DFT results

NiZr2Se4 [Cm] by r2SCAN meta-GGA -> permittivity at 633 nm (ε1) 7.6, permittivity at 633 nm (ε2) 9.8
rhombohedral La₃ScAl₈ [#160] by r2SCAN meta-GGA -> permittivity at 633 nm (ε1) -1.9, permittivity at 633 nm (ε2) 28
orthorhombic La₃GeC [#26] by r2SCAN meta-GGA -> permittivity at 633 nm (ε1) 6.1, permittivity at 633 nm (ε2) 16
Ni4PtZn5 [P4/mmm] by r2SCAN meta-GGA -> permittivity at 633 nm (ε1) -7.9, permittivity at 633 nm (ε2) 14
MgZrAgIn [Pmmm] by r2SCAN meta-GGA -> permittivity at 633 nm (ε1) 2.3, permittivity at 633 nm (ε2) 11
rhombohedral Co₂Pd₃ [#166] by r2SCAN meta-GGA -> permittivity at 633 nm (ε1) -18, permittivity at 633 nm (ε2) 21
hexagonal YPdGa [#189] by r2SCAN meta-GGA -> permittivity at 633 nm (ε1) -1.1, permittivity at 633 nm (ε2) 15
tetragonal ScNi₂Ga₂ [#139] by r2SCAN meta-GGA -> permittivity at 633 nm (ε1) -4.5, permittivity at 633 nm (ε2) 13
orthorhombic LaMg₄Ni₂ [#65] by r2SCAN meta-GGA -> permittivity at 633 nm (ε1) -12, permittivity at 633 nm (ε2) 19
orthorhombic SrCu₆Ga₆ [#71] by r2SCAN meta-GGA -> permittivity at 633 nm (ε1) -11, permittivity at 633 nm (ε2) 28
tetragonal Zr₄AuGa [#124] by r2SCAN meta-GGA -> permittivity at 633 nm (ε1) -3.5, permittivity at 633 nm (ε2) 21
monoclinic Pt₃Ga₂Sn [#11] by r2SCAN meta-GGA -> permittivity at 633 nm (ε1) -2.9, permittivity at 633 nm (ε2) 10
cubic SrAgAu₄ [#216] by r2SCAN meta-GGA -> permittivity at 633 nm (ε1) -9.3, permittivity at 633 nm (ε2) 11
orthorhombic Ca₆Pt₂Au [#71] by r2SCAN meta-GGA -> permittivity at 633 nm (ε1) -11, permittivity at 633 nm (ε2) 17
orthorhombic CaCo₂CP [#63] by r2SCAN meta-GGA -> permittivity at 633 nm (ε1) 6.0, permittivity at 633 nm (ε2) 20
Ba12In3O4 [Im-3] by r2SCAN+rVV10 -> permittivity at 633 nm (ε1) 1.7, permittivity at 633 nm (ε2) 8.9
tetragonal BaYPt₂ [#123] by r2SCAN meta-GGA -> permittivity at 633 nm (ε1) 4.6, permittivity at 633 nm (ε2) 19
trigonal YAu₂ZnAl₂ [#164] by r2SCAN meta-GGA -> permittivity at 633 nm (ε1) -8.0, permittivity at 633 nm (ε2) 16
tetragonal Zr₈Mn [#139] by r2SCAN meta-GGA -> permittivity at 633 nm (ε1) -5.4, permittivity at 633 nm (ε2) 20
PuAm2O6 [P-3m1] by r2SCAN+U -> permittivity at 633 nm (ε1) 1.7, permittivity at 633 nm (ε2) 1.6
Ca4Au3Ge [I4/mmm] by r2SCAN meta-GGA -> permittivity at 633 nm (ε1) -12, permittivity at 633 nm (ε2) 7.8
monoclinic Ba₃Ga₂Ge₂ [#12] by r2SCAN meta-GGA -> permittivity at 633 nm (ε1) 8.1, permittivity at 633 nm (ε2) 13
orthorhombic SrCu₅As₂ [#71] by r2SCAN meta-GGA -> permittivity at 633 nm (ε1) 3.2, permittivity at 633 nm (ε2) 7.8
cubic Ca₃Tl [#225] by r2SCAN meta-GGA -> permittivity at 633 nm (ε1) -12, permittivity at 633 nm (ε2) 19
monoclinic Ni₈ZnSi₂ [#12] by r2SCAN meta-GGA -> permittivity at 633 nm (ε1) -8.1, permittivity at 633 nm (ε2) 16
LiIrPt2 [Cmmm] by r2SCAN meta-GGA -> permittivity at 633 nm (ε1) -21, permittivity at 633 nm (ε2) 22
MgTaRhIr [F-43m] by r2SCAN meta-GGA -> permittivity at 633 nm (ε1) 5.8, permittivity at 633 nm (ε2) 19
monoclinic Ag₃Au₇Zn₂ [#10] by r2SCAN meta-GGA -> permittivity at 633 nm (ε1) -17, permittivity at 633 nm (ε2) 7.9
Heusler YPd₂Pb by r2SCAN meta-GGA -> permittivity at 633 nm (ε1) -9.6, permittivity at 633 nm (ε2) 11
tetragonal Hf₃PdPt₁₂ [#123] by r2SCAN meta-GGA -> permittivity at 633 nm (ε1) 4.1, permittivity at 633 nm (ε2) 37
Y17Al12 [I-43m] by r2SCAN meta-GGA -> permittivity at 633 nm (ε1) -3.6, permittivity at 633 nm (ε2) 22
Pd3Cu2Au4 [C2/m] by r2SCAN meta-GGA -> permittivity at 633 nm (ε1) -8.1, permittivity at 633 nm (ε2) 16